Computed values

formula & symmetry & case & method & remark & result \\
\hline
gaseous SiF3(dmae) & - & name: (2-dimethylaminoethoxy)trifluorosilane & G0W0@ωB97X-D3(BJ)//ωB97X-D3(BJ) & - & negative of the energy of occupied level 7 relative to vacuum, counted from the highest, degenerate levels grouped 14.0 eV; negative of the energy of occupied level 8 relative to vacuum, counted from the highest, degenerate levels grouped 14.3 eV; negative of the energy of occupied level 9 relative to vacuum, counted from the highest, degenerate levels grouped 14.9 eV; negative of the energy of occupied level 10 relative to vacuum, counted from the highest, degenerate levels grouped 15.1 eV; negative of the energy of occupied level 11 relative to vacuum, counted from the highest, degenerate levels grouped 15.4 eV; negative of the energy of occupied level 12 relative to vacuum, counted from the highest, degenerate levels grouped 15.5 eV \\
gas-phase dissociative electron attachment e⁻ + Hf(OMe)4(NMe3) → Hf(OMe)3(NMe3)⁻ + OCH3 & - & - & ωB97M-V//ωB97X-D3(BJ) & not checked against measurements & thermodynamic threshold energy at 0 K 5.32 eV \\
hydroxylated hexagonal La2O3(0001), with 10.0 OH per nm² & - & C atom (bonded to O and 2 C) of intact adsorbed hexafluoroacetylacetone (enol), coverage 0.83 per nm² & r2SCAN on r2SCAN+rVV10 geometries & one of several forms of this termination; the surface is metastable, as it has a lower form; a bond of the surface opens & C Bader charge (ground state) 0.65 e \\
saturated AlN(101̄0) with one Al–OH bond per topmost Al and one N–H bond per topmost N & - & loss peak (mostly the O-H stretch of weakly hydrogen-bonded OH bonded to Al) in the infrared difference spectrum (after less before, reacting groups only, field normal to the surface, 20 cm-1 line width) of the step O-H* + MoO2Cl2 → O-MoO2Cl* + HCl, 0.9 nm² per periodic cell & r2SCAN+rVV10 & the product may have lower forms & harmonic normal-mode frequency 3752 cm-1 \\
Au4 cluster adsorbed on monolayer MoSe₂ & - & lowest-energy structure found, unreacted with the surface & DFT-PBEsol & the same calculation in r2SCAN+rVV10 missed its lab check & energy gain per atom on clustering of isolated adatoms (positive if clustering is favorable) 1.20 eV; binding energy of one atom to the rest of the adsorbed cluster, relative to an isolated adatom (positive if bound) 1.94 eV; energy per atom relative to the bulk metal 1.42 eV; Eb = (E_slab + n E_atom − E_cluster/slab)/n 2.31 eV; ΔE of fission into supported clusters of size 2 and 2 1.34 eV \\
gaseous Ga(EtCp)Me & - & name: (ethylcyclopentadienyl)(methyl)gallium & binary-encounter-Bethe (BEB) theory on G0W0 levels//ωB97X-D3(BJ) & not checked against measurements & total ionisation cross section σ_ion for 50 eV electrons 24.0 Å²; total ionisation cross section σ_ion for 70 eV electrons 25.0 Å²; total ionisation cross section σ_ion for 100 eV electrons 24.1 Å²; total ionisation cross section σ_ion for 200 eV electrons 19.1 Å²; total ionisation cross section σ_ion for 500 eV electrons 11.3 Å²; total ionisation cross section σ_ion for 1000 eV electrons 6.93 Å² \\
(111) face of bare rhodium & - & ordered monolayer of the alkyne C10H18 (R-C≡CH → RCC* + ½ H2, R = octyl), 1-molecule cell, 4.02 molecules/nm² & r2SCAN+rVV10 on rev-vdW-DF2 geometries & not checked against measurements & energy change per molecule on reaction of the gas with the uncoated surface (negative if energy is released) -2.92 eV; bare-substrate work function 5.24 eV \\
H loss from SiH₃CH₃* to give SiH₂CH₃* and H* on the Si-terminated (112) facet of tetragonal-phase MoSi₂ already carrying 8.1 Cl adatoms per nm² & - & slab cell with a surface area of 1.24 nm² & harmonic transition-state theory on rev-vdW-DF2 & this method missed its lab check on clean surfaces' barriers; the layer has a lower arrangement that the search missed; the surface itself rearranges; the layer rearranges into a higher form than its reference, and a lower one may exist; may include a further rebuilding of the surface & log10 γ (reaction probability per gas-phase collision with the surface, no blocking by the layer, 300 °C) -15.2 \\
(Sc, W)-codoped t-ZrO₂ (P42/nmc) with dopants on 6.25% and 3.12% of cation sites, respectively & - & fully relaxed, single Zr₂₉Sc₂WO₆₄ SQS & DFT-PBEsol & not checked against measurements; the cell is held, and may deform if free & average high-frequency dielectric constant ε∞ 5.60 \\
zinc-blende GaAs & F-43m & Ga on As's site next to a vacancy of As, charge +2, spin 1/2, about Cs symmetry, nucleus: As with 4 Ga at 2.44 to 2.47 Å, 3.99 Å from the atom with the most spin, mean of 2 alike & r2SCAN on HSE06 geometries & probably depends on the cell's size & ⁷⁵As nuclear quadrupole coupling constant 16.4 MHz; spin density integrated over the atom's Voronoi cell 0.068 electrons \\
ordered AlSb₀.₅As₀.₅ & P4̄m2, #115 & substitutional Ir impurity at the Al site, atomically ordered alloy & r2SCAN+rVV10 & - & Bader charge of the Ir atom in charge state +2 -0.42 e; Bader charge of the Ir atom in charge state +1 -0.42 e; Bader charge of the Ir atom in charge state 0 -0.45 e; Bader charge of the Ir atom in charge state -1 -0.53 e \\
Σ9 (221)[11̄0] symmetric tilt GB in fcc Au with substitutional Tl & - & 0 K tensile test normal to the grain boundary with no lateral cell relaxation, one Tl atom for every 0.51 nm² of boundary, 76-site bicrystal model measuring 5.8 Å in its narrowest direction with a boundary every 13 Å & RPBE & not checked against measurements; a rearranged structure's, as its atoms slid first; usually a few % past an instability & ideal tensile strength (ITS, max. normal stress) 4.5 GPa \\
amorphous In-Zn oxide (In:Zn = 5:1) & - & In atom (bonded to 6 O; 2.74 Å from the defect) at an O vacancy holding one H (charge +1; as H on metal; the missing O was bonded to 4 In; nearest metals In at 2.0 Å, In at 2.4 Å, In at 2.5 Å, In at 2.7 Å and Zn at 3.1 Å) & HSE06 on r2SCAN geometries & such values missed their lab check, which had only other elements; a learned potential made the glass & ¹¹⁵In nuclear quadrupole coupling constant (C_Q) 275 MHz \\
zinc telluride (ZnTe) & - & substitutional H impurity at the Te site, 1E20 defects/cm3 of charge +1, H shifted off its lattice site (interstitial-like, adjacent vacancy), phonon scattering by carriers not included & HSE06 (partly with r2SCAN force constants) + T-matrix and Boltzmann transport & the same calculation in r2SCAN missed its lab check on dopants that give free carriers; the defect's scattering is probably a little low & lattice thermal conductivity (T = 300 K, boundary mean free path Λb = 20 nm) 1.98 W m⁻¹ K⁻¹; lattice thermal conductivity (T = 300 K, boundary mean free path Λb = 100 nm) 3.30 W m⁻¹ K⁻¹; lattice thermal conductivity (T = 300 K, boundary mean free path Λb = 1000 nm) 5.28 W m⁻¹ K⁻¹ \\
hydrogen interstitial (H_i) in amorphous In-Ge oxide with In:Ge = 5:1 & - & charge -1 (hydroxyl), O–In bond lengths 2.17 and 2.26 Å, H to next O 2.47 Å & DFT (r2SCAN) & a learned potential made the glass; this method's wavenumbers just missed their lab check & calculated harmonic O-H stretch frequency 3734 cm-1; O–H bond length 0.967 angstrom; QTAIM charge of H 0.56 e \\
gallium monophosphide (GaP) & - & substitutional Pt impurity at the Ga site, spin state with total moment 0 μB for defect charge -1 and 1 μB for defect charge -2 & r2SCAN + one-dimensional multiphonon theory with HSE06 coupling & the spin is unsure; a lower electronic state was found; the carrier changes its orbital on the way; other routes probably dominate; such values missed their lab check badly, and real capture can be far faster & direct multiphonon-emission cross section for conduction-band electron capture at 300 K, q = -1 9.2e-22 cm² \\
the reaction cyclo[C(CHCH2)CHCHCHCH]* → cyclo[C(CHCH2)CCHCHCH]* + H* on Al-terminated NiAl(100) & - & - & RPBE//rev-vdW-DF2 & - & intrinsic activation energy of the surface step, from the adsorbed reactant 1.98 eV \\
(2×1) dimer reconstruction of silicon (100) bearing one chemisorbed hydrogen atom on each dimer atom & - & reaction Si-H* + In(acac)3 → Si-In(acac)2* + Hacac (ligand exchange on a hydrogen-ended surface), A_cell = 1.18 nm² & HSE06-D3(BJ)//r2SCAN+rVV10 & not checked against measurements; crowded by its periodic images & activation energy from the adsorbed state 1.76 eV; energy of the transition state with respect to the infinitely separated reactants 0.81 eV; activation barrier for the reverse reaction, starting from the adsorbed products 1.64 eV; overall energy barrier including desorption (largest rise from any state to a subsequent one) 1.76 eV \\
InGaZnO4 & P2/m & Al on Ga's site next to a vacancy of Ga, with its cations ordered, net spin 0 μB at charge -1 and 1 μB at charge -2, in a metastable form at charge -1 & DD-r2SCAN & one charge is never the lowest (negative U); a lower electronic state was found; such values missed their lab check & emission linewidth at 0 K for electron capture by the -1 charge state 0.40 eV \\
tantalum(III) nitride (TaN) & P6̄m2, #187 & Sn diffusing by the vacancy mechanism, N-site substitutional–vacancy pair, vacancy also on the N site & optB86b-vdW on r2SCAN geometries & the same calculation in r2SCAN missed its lab check; may not be converged with the cell's size; a structure wasn't relaxed in its final electronic state & activation energy of diffusion at a fixed vacancy concentration 3.69 eV \\
Al(CH₂CHCH₂)I₂_ads → Al(CH₂CHCH₂)I_ads + I_ads on aluminum-terminated Ni₂Al₃(101̄1) & - & - & rev-vdW-DF2 & - & breaking Al-I bond distance at the TS 3.17 angstrom; TS imaginary mode frequency with a frozen slab (absolute value) 89 cm-1; net Bader charge of the adsorbate at the transition state -1.52 e; zero-point energy correction to the forward activation energy 0.02 eV \\
hafnium(IV) carbide (HfC) & Fm3̄m, #225 & Ni diffusing by the vacancy mechanism, C-site substitutional–vacancy pair, vacancy also on the C site & PBEsol on r2SCAN geometries & the same calculation in r2SCAN missed its lab check & activation energy of diffusion at a fixed vacancy concentration 2.83 eV \\
AlAs (space group F-43m) doped with Ge to 1.4×10²¹ cm⁻³ (6.25% substitution of Al) & - & neutral dopants arranged periodically, fixed undoped r2SCAN cell, without spin-orbit interaction & TASK on r2SCAN geometries & not checked against measurements & calculated mean energy of the majority-spin in-gap impurity band above the valence band maximum 1.98 eV; calculated lowest energy of the dopant-induced majority-spin band in the gap, referenced to the top of the valence band 1.74 eV; calculated energy above Ev of the top of the majority-spin impurity band in the band gap 2.08 eV; electron occupancy of the in-gap impurity band in the majority-spin channel 98 %; Ge site-projected character of the majority-spin impurity band (IB) within the bandgap 31 %; degree of localisation of the majority-spin in-gap impurity band on the atoms neighbouring Ge 47 % \\
single Zn adatom on a free monolayer of MoS2, with one top S in 16 missing & - & non-reacted adsorption configuration & rev-vdW-DF2 & the same calculation in r2SCAN+rVV10 missed its lab check & Eb = E_slab + E_atom − E_slab+atom 0.53 eV \\